Calculated properties

Task: estimate the HSE06-D3//r²SCAN+rVV10 result for CF$_2$ on fluorinated anatase TiO$_2$(001) (4.7 terminal F/nm²) (coverage 0.78 per nm², reacted: split into CF (on O and Ti) and F (on Ti), 1 C-F bond opened) (remark: not checked against measurements; the real surface's reconstruction is left out; other products may be lower).
Answer: E$_{ads}$ for reactive adsorption from the gas phase (negative if exothermic) -1.92 eV

Task: estimate the r²SCAN+rVV10 result for a rearranged form of fluorinated hexagonal La2O3(0001), with F, after replacing 0.8 O per nm² by 2 F each (1.20 nm² cell) (remark: from a provisional projection).
Answer: bond-averaged ICOHP before surface treatment for the surviving backbonds to F and O of a surface La atom to which the treatment attaches 1 new F -3.12 eV and avg. ICOHP of intact La–F/La–O back bonds, after modification, surface La with 1 added F -3.14 eV

Task: estimate the RPBE//r²SCAN+rVV10 result for a neutral N atom on P's site in clean InP(110) (1.47 nm² cell) (remark: r2SCAN+rVV10 missed its lab check).
Answer: segregation energy from the sixth atomic layer to the top atomic layer, negative if favourable 0.06 eV, E(layer 2) − E(layer 6) -0.17 eV, ΔE$_{seg}$(L6→L3), negative for favourable segregation 0.09 eV and segregation energy to the 4th atomic layer from the 6th (negative = energetically favored) -0.02 eV

Q: What does HSE06 give for Ga_As near the Al$_2$O$_3$/In$_{0.5}$Ga$_{0.5}$As(110) interface (interface 1 (Al$_2$O$_3$ on the upper (110) face of In$_{0.5}$Ga$_{0.5}$As), 5.1 Å into In$_{0.5}$Ga$_{0.5}$As, bonded to 2 Ga + 2 In) (remark: one site in one model; this method missed its lab check)?
A: The effective correlation energy U_eff at charge state +1 is 0.17 eV, the effective correlation energy U_eff at charge state 0 is 0.40 eV and the effective correlation energy U_eff at charge state -1 is 0.28 eV.

Task: estimate the ωB97X-D3(BJ) result for the protonolysis reaction MoHF$_5$(g) + H$_2$(g) → MoH$_2$F$_4$(g) + HF(g).
Answer: length of the first reactant's molybdenum–fluorine bond undergoing reaction 1.83 angstrom, Mayer bond order (MBO) of the reactive Mo–F bond in the first reactant 0.94, net charge on the Mo atom in reactant 1 by Hirshfeld partitioning 1.06 e, hydrogen-hydrogen internuclear separation in the reacting bond of the second reactant 0.76 angstrom and H-H Mayer bond order (reacting bond, second reactant) 1.00

Q: What does HSE06 give for a pair made of B-site Si and B-site Al in h-BN (at the measured lattice, charge 0, spin 1/2, about C1 symmetry, nucleus: N with 1 B at 1.41 Å, 1 Si at 1.68 Å and 1 Al at 1.75 Å, 1.68 Å from the atom with the most spin)?
A: The principal component of A(¹⁴N) with the smallest absolute value is 8.81 MHz, the nitrogen-14 hyperfine interaction tensor eigenvalue with the middle absolute value is 9.17 MHz, the principal ¹⁴N hyperfine coupling constant of largest magnitude is 24.4 MHz and the core polarisation term of the ¹⁴N isotropic HFCC is -4.75 MHz.

Task: estimate the CCSD(T)//ωB97X-D3(BJ) result for the gas-phase ion-pair formation e⁻ + PGMEA → CH3OCH2CH(CH3)OCO⁺ (as loosely held pieces) + CH3⁻ + e⁻ (parent molecule: 1-methoxy-2-propyl acetate) (remark: not checked against measurements).
Answer: 0 K thermochemical limit for the reaction 9.82 eV

Task: estimate the r²SCAN+rVV10//rev-vdW-DF2 result for *CH$_3$NH → *CH$_2$NH + *H over Pt(111) (remark: not checked against measurements).
Answer: reaction energy with each species adsorbed separately -0.38 eV

Q: What does r²SCAN give for Ge on C's site next to N on C's site in C (Fd-3m) (in its lowest form at each charge)?
A: The trace of the relaxation volume tensor for q = -1, E$_F$ at the VBM is 13.1 Å³, the relaxation volume ΔV$_{rel}$ of the -1 charge state, Fermi energy at the conduction band edge is 12.3 Å³, the lower bound over defect orientations of the formation energy change per unit tensile biaxial strain in the (001) plane, charge -1, Fermi level at VBM is -771 meV/%, the max. slope of formation energy vs. (001) biaxial tensile strain across orientational variants of the defect, q = -1, E$_F$ = VBM is -437 meV/%, the strain derivative of the defect formation energy for uniaxial stress along [110] (tensile strain positive), charge state -1, E$_F$ at the VBM, minimum over defect orientations is -510 meV/% and the maximum strain derivative of the defect formation energy over orientations, uniaxial tension along [110], charge state -1, Fermi level at the VBM is -186 meV/%.

Q: What does rev-vdW-DF2 on r²SCAN+rVV10 geometries give for one Br atom on free-standing monolayer h-BN with a four-atom hole (one N and its three neighbours) whose 6 rim atoms each carry one H (remark: r2SCAN+rVV10 missed the one such barrier measured; the atom probably desorbs more easily than it passes; partly strain, at r2SCAN+rVV10's lattice constant)?
A: The E$_a$ for sheet penetration from the landing site is 1.69 eV and the barrier to pass through the sheet from its deepest site is 1.72 eV.

Task: estimate the HSE06 result for Al-site Sc in AlSb (μ$_i$ = μ$_i$(pure element) for every species) (remark: a hybrid suits this metal reservoir poorly; not checked against measurements).
Answer: midgap formation energy -0.22 eV, lowest-formation-energy charge state at midgap 0.00 e and energy of formation for net charge 0 with the electron chemical potential at the VBM -0.22 eV

Q: What does r²SCAN on r²SCAN+rVV10 geometries give for a (0001) slab in vacuum with 7 cation layers cleaved from bulk wurtzite AlN (space group P6_3mc) (2×2 supercell, 3 OH⁻ added on the face P points toward and 3 H⁺ on the opposite face, 1 substitutional In_Al per 33 Å² in the outermost cation layer of that opposite face) (remark: not checked against measurements)?
A: The solution energy (taking up wurtzite InN and giving off wurtzite AlN) is 0.744 eV per In.

Task: estimate the rev-vdW-DF2 result for SiH$_3$F(ads) → SiH$_2$F(ads) + H(ads) on CoSi$_2$(110) with mixed Co/Si termination (remark: it probably has a faster way to split; a reactant or product has no intact minimum).
Answer: breaking Si-H bond distance at the TS 1.62 angstrom, imaginary frequency of the transition state (magnitude, rigid slab) 292 cm⁻¹ and transition-state net Bader charge of the adsorbate -0.16 e

Task: estimate the RPBE on rescaled rev-vdW-DF2 geometries result for outward diffusion of Cl at the Si-terminated TaSi2(10-12) surface (1.0 Cl atoms/nm², from its most stable site 2.15 to 4.3 Å deep to that up to 2.15 Å deep) (remark: not checked against measurements; metastable, as a structure with a displaced host atom lies over 1 eV lower; the saddle leads to a state with a displaced host atom; not the effective barrier, as the route passes a lower minimum that would trap the atom).
Answer: transition-state energy relative to the initial state, excluding zero-point energy 0.01 eV

Task: estimate the r²SCAN result for an O atom (bonded to 3 In; 1.73 Å from the defect) at interstitial H (charge -1; as a hydroxyl; nearest metals In at 2.7 Å, In at 2.8 Å, In at 2.8 Å, In at 3.0 Å and In at 3.0 Å) in amorphous In-Ga-Zn-O (In:Ga:Zn = 10:1:1) (remark: not checked against measurements; a learned potential made the glass; metals trap two of the electrons, and in HSE06 such forms are almost never as stable as charge +1; includes a lasting rearrangement of the glass; without the cell's charged background, about 0.2 eV higher per unit of positive charge; with the core hole its sign may differ).
Answer: ΔE$_B$(O 1s, initial state) with respect to the pristine-film O average -0.55 eV and defect-induced initial-state shift in the O 1s binding energy of the same atom 0.43 eV

Q: What does PBEsol on rescaled r²SCAN geometries give for a free-standing [111] nanowire (d = 0.43 nm) of TaC (No. 225) (wire stoichiometry Ta$_5$C$_5$, 10 atoms in the 1D unit cell) (remark: this method missed its lab check on elements' work functions; partly reconstructed from the ideal cut; run without spin, though it may be magnetic)?
A: The work function is 4.20 eV.

Task: estimate the DD-PBE0 on HSE06 geometries result for Al on Mg's site next to Sc on Mg's site in MgO (Fm-3m) (charge +1, spin 1/2, about C2v symmetry, nucleus: Mg with 6 O at 2.08 to 2.35 Å, 2.99 Å from the atom with the most spin, mean of 2 alike) (remark: the isotropic part lacks core polarization).
Answer: isotropic hyperfine constant a(²⁵Mg) -1.98 MHz and anisotropic ²⁵Mg hyperfine coupling constant b (A∥ = a + 2b) -0.45 MHz

Task: estimate the binary-encounter-Bethe (BEB) theory on G0W0 levels//ωB97X-D3(BJ) result for gaseous AuMe2 (name: dimethylgold) (remark: not checked against measurements).
Answer: total electron-impact ionization cross section at the peak 13.8 Å² and peak position of the electron-impact ionization cross section 73 eV

Q: What does ωB97M-V/C-PCM//B3LYP-D4 give for the aqueous cleavage of the Si-O bond of Si(OH)F2-OSiH3 (a cluster model of SiO2) by OH⁻ (no further explicit waters, etchant at 1 mol/L, associative path) (remark: this method missed its lab check; the change with temperature is unreliable; with so few waters the barrier may be far off)?
A: The per-bond log10 TST rate (rate in s⁻¹) for 1 M etchant at T = 80 °C is 2.7.

Task: estimate the HSE06 on r²SCAN+rVV10 geometries result for a bilayer of α-In2Se3-type Ga2Te3 (fourfold side up) on α-In2Se3-type Ga2Te3 (fourfold side down) in AbBcA BaCcB stacking (sites lettered from the bottom, anions in capitals) (remark: not checked against measurements; a layer's own planes slip at some shifts, so it may keep its form only by symmetry).
Answer: valence band edge relative to the vacuum level above the top surface (at 0.30 of the distance from Γ to M) -4.567 eV, contribution of layer 1 from the bottom to the valence band maximum 74 %, contribution of layer 2 from the bottom to the valence band maximum 26 %, energy of the conduction band bottom at 0.91 of the Γ-to-M distance, measured from the vacuum level above -3.990 eV, CBM weight on layer 1 from the bottom 33 % and CBM weight on layer 2 from the bottom 67 %

Q: What does rev-vdW-DF2 with HSE06 band edges give for Te-site Se in Bi$_3$SbTe$_6$ (No. 166) (ordered alloy, Wyckoff position 3a, coordinated by 6 Bi at an average distance of 3.26 Å, chemical potentials referenced to the elemental phases) (remark: not checked against measurements)?
A: The midgap formation energy is -0.26 eV and the lowest-formation-energy charge state at midgap is 0.00 e.

Q: What does HISS give for O-site As in α-Al$_2$O$_3$ (No. 167) (spin state with total moment 0 μB for defect charge +5 and 1 μB for defect charge +4) (remark: it has rearranged away from the named sites; an unsure charge correction; such barriers missed their lab check, and real ones can be far lower)?
A: The classical thermal barrier for hole capture from the 1D configuration-coordinate model, starting charge state +4 is 0.41 eV and the Marcus barrier height for hole trapping at the defect with charge +4 is 0.36 eV.

Q: What does optB88-vdW//rev-vdW-DF2 give for the reaction CH$_3$CH(CH$_3$)NCHCHNC(CH$_3$)CH$_3$* + O* → CH$_3$CH(CH$_3$)NCHCNC(CH$_3$)CH$_3$* + OH* on the Ni(111) surface (remark: not checked against measurements)?
A: The reaction energy with each species adsorbed separately is 0.02 eV.

Task: estimate the r²SCAN on r²SCAN+rVV10 geometries result for R3m γ-InSe with 6.25% As_Se (As concentration 1.1×10²¹ cm⁻³) (bulk, neutral dopants in a periodic supercell, site with 3 In neighbors below the layer midplane (along z), pristine r2SCAN+rVV10 lattice constants, 3m site symmetry, SOC neglected) (remark: not checked against measurements; another form is close in energy, and other methods may prefer it).
Answer: hole Fermi energy (E$_v$ − E$_F$) with the acceptors replaced by host atoms and their holes compensated by jellium 0.462 eV